Computed values

AM05 gives MgGa2Te4 (space group I422) (at 4 GPa) a density of states N(E) averaged over approximately E_F ± 0.2 eV of 0.093 states/eV per atom. DFT-LDA gives TaAu2Cu (space group P4/mmm) a density of states N(E) averaged over approximately E_F ± 0.2 eV of 0.513 states/eV per atom and a Fermi velocity averaged over the Fermi surface of 6.353 10⁵ m/s. r2SCAN meta-GGA predicts that L1₁-ordered PtCu has a lattice parameter along the a axis of 2.717 angstrom, a length of lattice vector c of 12.81 angstrom, a calculated density of 15.73 g/cm3, an average distance from each atom to its closest neighbor of 2.649 angstrom, a shortest center-to-vertex distance in the Pt coordination polyhedron of 2.649 angstrom and a distance from Pt to its farthest first-shell neighbor of 2.717 angstrom. In experiments on it, a = 2.7, c = 12.9 Å (L1_1 (rhombohedral, ordered)). In experiments on PtCu (hongshiite, R-3m), the density is 15.63 g/cm³. OFR2 gives TiHf2VO8 (space group C222) (-2% biaxial strain in the (100) plane) a density of states N(E) averaged over approximately E_F ± 0.4 eV of 0.180 states/eV per atom, a DOS spin polarization near E_F of 96.20 % and a highest spin moment of any atom of 0.939 μ_B. BLYP gives VRh3 (space group P63/mmc) (on the lattice of VCu3) a theoretical E_g of 0.00 eV. MACE-MPA-0 (machine-learned potential) gives MgZn4SSe4 (space group R3m) (-0.75% biaxial strain in the (10-10) plane) an E_strained − E_unstrained of 0.844 meV atom⁻¹ and a mean in-plane stress σ_∥ (positive = tensile) of -0.764 GPa. GGA-PBEsol predicts that YZnSn2 (space group P4/nmm) (+1.2% uniaxial strain along [100]) has a theoretical E_g of 0.00 eV. DFT-LDA gives C10H2I2O2S2 (space group C2/c) a theoretical E_g^dir of 0.710 eV. rSCAN gives LiICl2 (space group P6_3/mmc) (at 2 GPa) a mean atomic volume of 25.0 Å^3/atom. HSE06 hybrid DFT gives GaB3N3P (space group Amm2) a theoretical E_g of 0.00 eV. HSE06 hybrid DFT predicts that C12H12F12 (space group P-1) (remark: doubtful) has a directionally averaged hole effective mass (harmonic mean) of 6.606 m0. TPSS predicts that HfZr3O8 (space group I-42m) (+1.5% biaxial strain in the (100) plane) has a mean atomic volume of 11.5 Å^3/atom.